Simulation summary

| Formula | System | Theory | Remark | Result |
|---|---|---|---|---|
| H–Si(110) (one Si–H bond per top-layer atom) | surface Si atom (bonded to 3 Si, and to O of the adsorbate; 2.0 Å below the adsorbate-free surface's top heavy atom) beside reacted H2O2 (split into 2 × OH (on Si)), adsorbed at a surface density of 0.80 × 10¹⁴ per cm² | r2SCAN on r2SCAN+rVV10 geometries | other products may be lower | ground-state partial charge on Si from Bader analysis 0.92 e; atoms-in-molecules (AIM) charge on Si with the core vacancy present and its charge counted -0.36 e |
| 5-layer stack of H-MoTe2 in AbA BcB CaC BcB CaC stacking | stacking sequence read from the bottom up, capital letters denote anions | optB86b-vdW | not checked against measurements | energy of the valence band top measured from the vacuum level above -4.989 eV; E_CBM − E_vac (top side) -4.154 eV |